Computed values

formula  space group  system  method  remark  result
monoclinic PtGaS (platinum gallium sulfide)  #4  (100) face, 11.0 Å slab  rev-vdW-DF2  doubtful: it includes the strain energy of another functional's geometry  surface energy 0.8 J/m2
monoclinic ordered LaFeSi1.25Ge0.75  #8  -  DFT (PBEsol)  -  computed band gap 0.0 eV